Computed values

Within r2SCAN meta-GGA, Y4Ni3Sn [Pmm2] is found to have a shear modulus μ of 19.4 GPa, a Young's modulus E of 53.6 GPa, a ν of 0.38, a density of 6.11 g/cm³, a hydrostatic bulk modulus of 71.6 GPa and an elastic anisotropy (universal index) of 2.7. Within r2SCAN meta-GGA, Ag3Au4In2 [C2/m] is found to have a shear modulus μ of 19.2 GPa, a Young's modulus E of 54.6 GPa, a ν of 0.42, a density of 13.6 g/cm³, a hydrostatic bulk modulus of 112 GPa and an elastic anisotropy (universal index) of 2.4. Within r2SCAN meta-GGA, ZnGa5Al6 [C2/m] is found to have a shear modulus μ of 15.0 GPa, a Young's modulus E of 42.1 GPa, a ν of 0.41, a density of 4.89 g/cm³, a hydrostatic bulk modulus of 75.6 GPa and an elastic anisotropy (universal index) of 0.38. NbPd2Pt3 [P21/m] was studied in r2SCAN meta-GGA, where its shear modulus μ equals 93.2 GPa, its Young's modulus E equals 248 GPa, its ν equals 0.33, its density equals 16.1 g/cm³, its hydrostatic bulk modulus equals 242 GPa and its elastic anisotropy (universal index) equals 0.55. Within r2SCAN meta-GGA, Y3Rh2Pt [P4/mmm] is found to have a shear modulus μ of 34.8 GPa, a Young's modulus E of 95.1 GPa, a ν of 0.37, a density of 9.09 g/cm³, a hydrostatic bulk modulus of 118 GPa and an elastic anisotropy (universal index) of 0.10. Within r2SCAN meta-GGA, YZn10Al2 [Fmmm] is found to have a shear modulus μ of 57.7 GPa, a Young's modulus E of 143 GPa, a ν of 0.24, a density of 6.57 g/cm³, a hydrostatic bulk modulus of 91.1 GPa and an elastic anisotropy (universal index) of 0.22. MnNi3Al4 [P4/mmm] was studied in r2SCAN meta-GGA, where its shear modulus μ equals 80.0 GPa, its Young's modulus E equals 201 GPa, its ν equals 0.26, its density equals 5.75 g/cm³, its hydrostatic bulk modulus equals 138 GPa and its elastic anisotropy (universal index) equals 2.0. C7H9NO4S [P-1] was studied in r²SCAN+rVV10, where its shear modulus μ equals 10.4 GPa, its Young's modulus E equals 26.6 GPa, its ν equals 0.28, its density equals 1.76 g/cm³, its hydrostatic bulk modulus equals 18.5 GPa and its elastic anisotropy (universal index) equals 1.6. C13H10Cl2O3S [P-1] was studied in r²SCAN+rVV10, where its shear modulus μ equals 4.6 GPa, its Young's modulus E equals 12.2 GPa, its ν equals 0.33, its density equals 1.66 g/cm³, its hydrostatic bulk modulus equals 11.2 GPa and its elastic anisotropy (universal index) equals 1.6. Within r2SCAN meta-GGA, palladium(III) oxide [C2/m] is found to have a shear modulus μ of 62.2 GPa, a Young's modulus E of 167 GPa, a ν of 0.35, a density of 7.64 g/cm³, a hydrostatic bulk modulus of 178 GPa and an elastic anisotropy (universal index) of 0.79. C6H3B3F9K3 [P-1] was studied in r²SCAN+rVV10, where its shear modulus μ equals 8.1 GPa, its Young's modulus E equals 21.6 GPa, its ν equals 0.33, its density equals 2.17 g/cm³, its hydrostatic bulk modulus equals 19.8 GPa and its elastic anisotropy (universal index) equals 2.4. YCd2 [P6/mmm] was studied in r2SCAN meta-GGA, where its shear modulus μ equals 37.0 GPa, its Young's modulus E equals 92.5 GPa, its ν equals 0.25, its density equals 7.14 g/cm³, its hydrostatic bulk modulus equals 60.1 GPa and its elastic anisotropy (universal index) equals 0.34. CsMnSb [P4/nmm] was studied in r²SCAN+rVV10, where its shear modulus μ equals 14.1 GPa, its Young's modulus E equals 35.0 GPa, its ν equals 0.24, its density equals 5.16 g/cm³, its hydrostatic bulk modulus equals 22.2 GPa and its elastic anisotropy (universal index) equals 1.0. La5Bi3Br [P63/mcm] was studied in r²SCAN+rVV10, where its shear modulus μ equals 34.5 GPa, its Young's modulus E equals 86.4 GPa, its ν equals 0.25, its density equals 8.25 g/cm³, its hydrostatic bulk modulus equals 57.7 GPa and its elastic anisotropy (universal index) equals 0.05. Within r²SCAN+U+rVV10, MgV6O5F19 [P1] is found to have a shear modulus μ of 24.3 GPa, a Young's modulus E of 59.5 GPa, a ν of 0.23, a density of 3.45 g/cm³, a hydrostatic bulk modulus of 32.3 GPa and an elastic anisotropy (universal index) of 2.0. Mo3Rh2Ir3 [Immm] was studied in r2SCAN meta-GGA, where its shear modulus μ equals 171 GPa, its Young's modulus E equals 435 GPa, its ν equals 0.27, its density equals 15.3 g/cm³, its hydrostatic bulk modulus equals 319 GPa and its elastic anisotropy (universal index) equals 0.44. Within r2SCAN meta-GGA, GdCu [Pm-3m] is found to have a shear modulus μ of 35.0 GPa, a Young's modulus E of 90.2 GPa, a ν of 0.29, a density of 8.63 g/cm³, a hydrostatic bulk modulus of 71.4 GPa and an elastic anisotropy (universal index) of 0.00. Within r²SCAN+rVV10, C3H9N3O3 [P-1] is found to have a shear modulus μ of 4.9 GPa, a Young's modulus E of 13.4 GPa, a ν of 0.36, a density of 1.38 g/cm³, a hydrostatic bulk modulus of 13.6 GPa and an elastic anisotropy (universal index) of 12. In experiments on CaAl2Si2O8 (Ca-feldspar, P-1), the Young's modulus is 99 GPa and the Poisson's ratio is 0.303. In experiments on CaAl2Si2O8 (anorthite, P-1), the shear modulus is 39.9 GPa (298 K, isotropic aggregate), the density is 2.76 g/cm³ (298 K, X-ray) and the bulk modulus is 84.2 GPa (298 K, adiabatic, Voigt-Reuss-Hill average). Within r2SCAN meta-GGA, CaAl2Si2O8 [P-1] is found to have a shear modulus μ of 41.3 GPa, a Young's modulus E of 108 GPa, a ν of 0.31, a density of 2.71 g/cm³, a hydrostatic bulk modulus of 87.4 GPa and an elastic anisotropy (universal index) of 1.0. When Mo3Ge (Pm-3n) is measured, the density is 9.7 g/cm³ (cubic). Within r2SCAN meta-GGA, A15 Mo3Ge [Pm-3n] is found to have a shear modulus μ of 127 GPa, a Young's modulus E of 327 GPa, a ν of 0.28, a density of 9.96 g/cm³, a hydrostatic bulk modulus of 253 GPa and an elastic anisotropy (universal index) of 0.13. Within r2SCAN meta-GGA, Zr3Ta4 [I4/mmm] is found to have a shear modulus μ of 51.4 GPa, a Young's modulus E of 136 GPa, a ν of 0.33, a density of 11.7 g/cm³, a hydrostatic bulk modulus of 131 GPa and an elastic anisotropy (universal index) of 0.08. Within r2SCAN meta-GGA, Ca3AgAl3Ge2 [P-62m] is found to have a shear modulus μ of 52.2 GPa, a Young's modulus E of 123 GPa, a ν of 0.18, a density of 4.00 g/cm³, a hydrostatic bulk modulus of 63.6 GPa and an elastic anisotropy (universal index) of 0.13. YPd4Au3 [Pmma] was studied in r2SCAN meta-GGA, where its shear modulus μ equals 39.4 GPa, its Young's modulus E equals 109 GPa, its ν equals 0.38, its density equals 13.4 g/cm³, its hydrostatic bulk modulus equals 145 GPa and its elastic anisotropy (universal index) equals 0.48. MnPdTe4 [C2/m] was studied in r²SCAN+rVV10, where its shear modulus μ equals 21.2 GPa, its Young's modulus E equals 55.3 GPa, its ν equals 0.31, its density equals 7.33 g/cm³, its hydrostatic bulk modulus equals 45.0 GPa and its elastic anisotropy (universal index) equals 1.6.